DFT results

Within PBEsol, InBP2 (P3m1) (-1.5% biaxial strain in the (0001) plane) is found to have a volume of 17 A^3/atom.

Kr (Fm-3m, No. 225) (pressurized to 1.5 GPa) was studied in rVV10, where its volume equals 36 A^3/atom.